crystal, symmetry, case, theory, remark, result
BiInBr6, -, "sheet, in-plane εxx = εyy = +2.4%", PET-MAD-S 1.6+D3(BJ) (machine-learned potential), -, "energy relative to the unstrained cell 4.122 meV/atom; mean in-plane stress, positive in tension 0.500 N/m"
MoSSe, P-6m2, "biaxial ε∥ = -2%, (0001) plane", LDA, -, "energy relative to the unstrained cell 12.80 meV/atom; mean in-plane stress, positive in tension -5.726 GPa"
AlSc2Ga3N6, P3m1, +2% axial strain along [0001] at fixed cross-section, MACE-MPA-0 (machine-learned potential), -, "energy relative to the unstrained cell 5.460 meV/atom; uniaxial stress, positive in tension 8.580 GPa"
HfWTi2Si4, Pm, "biaxial ε∥ = +2%, (010) plane", SevenNet-l3i5 (machine-learned potential), -, "energy relative to the unstrained cell 6.861 meV/atom; mean in-plane stress, positive in tension 3.477 GPa"
NiAs-type PdSb, -, "biaxial ε∥ = +3%, (10-10) plane", revTPSS, doubtful, energy relative to the unstrained cell 12.59 meV/atom
Pb3Si5, Pmm2, "biaxial ε∥ = -1%, (001) plane", r²SCAN, doubtful, energy relative to the unstrained cell 1.527 meV/atom
Cs3NbAl2C3, P-62m, [1-100]–[11-20] shear strain: +4.5%, SevenNet-l3i5 (machine-learned potential), -, energy relative to the unstrained cell 4.777 meV/atom; shear stress 1.510 GPa
ordered Hf0.5Zr0.5O2, P-4m2, "biaxial ε∥ = +1.5%, (001) plane", revPBE, -, "energy relative to the unstrained cell 8.039 meV/atom; mean in-plane stress, positive in tension 7.416 GPa"
ordered W0.5Mo0.5S2, -, "sheet, in-plane εxx = εyy = +4%", Stillinger-Weber (force field), -, "energy relative to the unstrained cell 36.50 meV/atom; mean in-plane stress, positive in tension 4.699 N/m"
Hf4AuCuAl6, C2/m, "biaxial ε∥ = -0.5%, (001) plane", PET-OMat-S (machine-learned potential), -, "energy relative to the unstrained cell 0.718 meV/atom; mean in-plane stress, positive in tension -1.360 GPa"
B32 NaTl, -, "biaxial ε∥ = +1%, (110) plane", PET-MAD-S 1.6 (machine-learned potential), -, "energy relative to the unstrained cell 0.663 meV/atom; mean in-plane stress, positive in tension 0.396 GPa"
Sr4PtO6, R-3c, uniaxial strain ε = -1% along [1-100], GGA-PBEsol, -, "energy relative to the unstrained cell 0.628 meV/atom; uniaxial stress, positive in tension -1.218 GPa"
Li3Al2Bi2, C2/m, "biaxial ε∥ = -1%, (010) plane", SevenNet-l3i5 (machine-learned potential), -, "energy relative to the unstrained cell 0.982 meV/atom; mean in-plane stress, positive in tension -0.636 GPa"
Zr5TiN6, Pmmm, "-3% biaxial strain in the (001) plane, other dimensions held", PET-OMat-S (machine-learned potential), -, "energy relative to the unstrained cell 40.19 meV/atom; mean in-plane stress, positive in tension -19.77 GPa"
2H-SnS2, P-3m1, -3.6% axial strain along [1-100] at fixed cross-section, PBE+D3, -, "energy relative to the unstrained cell 12.44 meV/atom; uniaxial stress, positive in tension -4.888 GPa"
Ge5Si9, R3m, -1.5% biaxial strain in the (10-10) plane, Tersoff (force field), -, "energy relative to the unstrained cell 5.617 meV/atom; mean in-plane stress, positive in tension -2.919 GPa"
Na4H3F, Pm-3m, uniaxial strain ε = -1% along [110], GGA-PBEsol, -, "energy relative to the unstrained cell 0.256 meV/atom; uniaxial stress, positive in tension -0.557 GPa"
CuInGeSe4, I-4, "biaxially strained by +2% in the (001) plane, cell otherwise fixed", SevenNet-0+D3(BJ) (machine-learned potential), -, "energy relative to the unstrained cell 4.273 meV/atom; mean in-plane stress, positive in tension 1.308 GPa"
MgZnO2, P-4m2, +1.8% shear strain between [110] and [001], rigid-ion Morse (force field), -, energy relative to the unstrained cell 0.752 meV/atom; shear stress 1.121 GPa
SnF2, P4_12_12, uniaxial strain ε = +1.6% along [100], GGA-PBE, -, "energy relative to the unstrained cell 0.137 meV/atom; uniaxial stress, positive in tension 0.147 GPa"
InGaN2, P3m1, +2.4% uniaxial strain along [0001], AM05, -, "energy relative to the unstrained cell 6.160 meV/atom; uniaxial stress, positive in tension 6.240 GPa"
HfZr2Se6, C2/m, uniaxial strain ε = +1.6% along [100], PBE+D3(BJ), -, "energy relative to the unstrained cell 2.001 meV/atom; uniaxial stress, positive in tension 1.676 GPa"
In2GaAlAs4, Pm, "biaxial ε∥ = +2%, (001) plane", GGA-PBE, -, "energy relative to the unstrained cell 6.870 meV/atom; mean in-plane stress, positive in tension 2.147 GPa"
ordered Ge0.5Si0.5O2, Cmmm, "biaxial ε∥ = +1%, (001) plane", rigid-ion Morse (force field), -, "energy relative to the unstrained cell 2.524 meV/atom; mean in-plane stress, positive in tension 4.423 GPa"
Pt3Ni5Ge3Si5, Pm, "biaxial ε∥ = +0.5%, (001) plane", SevenNet-l3i5 (machine-learned potential), -, "energy relative to the unstrained cell 0.326 meV/atom; mean in-plane stress, positive in tension 0.759 GPa"
WS2, -, "sheet, +6% uniaxial strain along a shortest lattice vector", MACE-MPA-0 (machine-learned potential), -, "energy relative to the unstrained cell 25.72 meV/atom; uniaxial stress, positive in tension 4.268 N/m"
HfGeTi2O8, P2, "biaxial ε∥ = +1.2%, (001) plane", CHGNet 0.3.0+D3(BJ) (machine-learned potential), -, "energy relative to the unstrained cell 2.843 meV/atom; mean in-plane stress, positive in tension 3.118 GPa"
HfZrTi2O8, Imm2, "biaxially strained by +1.6% in the (001) plane, cell otherwise fixed", MACE-MPA-0 (machine-learned potential), -, "energy relative to the unstrained cell 7.248 meV/atom; mean in-plane stress, positive in tension 5.878 GPa"
SnSi5Ge6, P3m1, "biaxial ε∥ = +3%, (0001) plane", PET-OMat-S (machine-learned potential), -, "energy relative to the unstrained cell 18.85 meV/atom; mean in-plane stress, positive in tension 4.109 GPa"
K4SrSe2F2, P4/mmm, +2.4% axial strain along [001] at fixed cross-section, LDA, -, "energy relative to the unstrained cell 0.322 meV/atom; uniaxial stress, positive in tension 0.115 GPa"
beta-cristobalite SiO2, Fd-3m, "biaxial ε∥ = -1%, (110) plane", non-SCC DFTB (tight binding), -, "energy relative to the unstrained cell 2.696 meV/atom; mean in-plane stress, positive in tension -2.666 GPa"
cubic CaTiO3, -, "biaxial ε∥ = +1%, (001) plane", rigid-ion Morse (force field), -, "energy relative to the unstrained cell 2.132 meV/atom; mean in-plane stress, positive in tension 2.943 GPa"